According to r²SCAN, Sc6SeS5 (C2/m) has an elastic tensor component C11 of 171 GPa, an elastic tensor component C12 of 58.5 GPa, an elastic tensor component C13 of 75.7 GPa, an elastic tensor component C22 of 172 GPa, an elastic tensor component C23 of 74.2 GPa and an elastic tensor component C33 of 155 GPa. According to r²SCAN+rVV10, Ga2 Se3 Te1 Zn1 (P1) has an elastic tensor component C24 of -5.2 GPa, an elastic tensor component C25 of -0.3 GPa, an elastic tensor component C26 of 3.1 GPa, an elastic tensor component C34 of -4.6 GPa, an elastic tensor component C35 of -4.1 GPa and an elastic tensor component C36 of 0.1 GPa. At the r²SCAN level, F6 Hf1 Rb2 (P-3m1) shows an elastic tensor component C11 of 50.9 GPa, an elastic tensor component C12 of 20.0 GPa, an elastic tensor component C13 of 18.3 GPa, an elastic tensor component C33 of 40.6 GPa, an elastic tensor component C44 of 15.7 GPa and an elastic tensor component C14 of -2.2 GPa. At the r²SCAN+rVV10 level, Bi1 La3 S6 (R-3) shows an elastic tensor component C15 of 2.4 GPa. At the r²SCAN level, Ca3 Pd4 Si4 (Immm) shows an elastic tensor component C44 of 37.4 GPa, an elastic tensor component C55 of 45.8 GPa and an elastic tensor component C66 of 34.2 GPa. At the r²SCAN level, BaPd2Au (R-3m) shows an elastic tensor component C11 of 136 GPa, an elastic tensor component C12 of 71.6 GPa, an elastic tensor component C13 of 61.7 GPa, an elastic tensor component C33 of 155 GPa, an elastic tensor component C44 of 28.5 GPa and an elastic tensor component C14 of 6.7 GPa. According to r²SCAN+rVV10, O2 Te4 V3 (C2/m) has an elastic tensor component C46 of 4.5 GPa. At the r²SCAN+rVV10 level, Bi1 Sn2 Sr1 (P4/mmm) shows an elastic tensor component C11 of 65.1 GPa, an elastic tensor component C12 of 40.2 GPa, an elastic tensor component C13 of 37.1 GPa, an elastic tensor component C33 of 58.7 GPa, an elastic tensor component C44 of 19.8 GPa and an elastic tensor component C66 of 31.6 GPa. At the r²SCAN level, Fe4 Ti1 Y1 (F-43m) shows an elastic tensor component C11 of 194 GPa, an elastic tensor component C12 of 81.4 GPa and an elastic tensor component C44 of 74.9 GPa. According to r²SCAN, La2 Nb2 O5 S2 (I4/mmm) has an elastic tensor component C11 of 261 GPa, an elastic tensor component C12 of 102 GPa, an elastic tensor component C13 of 74.6 GPa, an elastic tensor component C33 of 182 GPa, an elastic tensor component C44 of 33.6 GPa and an elastic tensor component C66 of 78.2 GPa. At the r²SCAN+rVV10 level, Pb2P2Se6 (P21/c) shows an elastic tensor component C46 of -2.2 GPa. At the r²SCAN level, Al3 Ga1 Zn1 (P2_1/m) (remark: elastically unstable) shows an elastic tensor component C11 of 97.2 GPa, an elastic tensor component C12 of 57.8 GPa, an elastic tensor component C13 of 70.2 GPa, an elastic tensor component C22 of 99.5 GPa, an elastic tensor component C23 of 60.8 GPa and an elastic tensor component C33 of 120 GPa. At the r²SCAN+rVV10 level, Bi6 Pb1 Te10 (R-3m) shows an elastic tensor component C11 of 70.9 GPa, an elastic tensor component C12 of 18.8 GPa, an elastic tensor component C13 of 19.9 GPa, an elastic tensor component C33 of 34.6 GPa, an elastic tensor component C44 of 22.1 GPa and an elastic tensor component C14 of -11.5 GPa. At the r²SCAN+rVV10 level, Ba2 S5 Sn1 Zn1 (Cmc2_1) shows an elastic tensor component C44 of 19.3 GPa, an elastic tensor component C55 of 34.1 GPa and an elastic tensor component C66 of 29.3 GPa. At the r²SCAN+rVV10 level, Ba6 Bi1 I3 Te2 (C2/m) shows an elastic tensor component C11 of 48.5 GPa, an elastic tensor component C12 of 14.8 GPa, an elastic tensor component C13 of 21.9 GPa, an elastic tensor component C22 of 48.9 GPa, an elastic tensor component C23 of 22.1 GPa and an elastic tensor component C33 of 34.3 GPa. According to r²SCAN+rVV10, Ba1 Er2 Se4 (Pnma) has an elastic tensor component C44 of 38.8 GPa, an elastic tensor component C55 of 26.8 GPa and an elastic tensor component C66 of 32.6 GPa.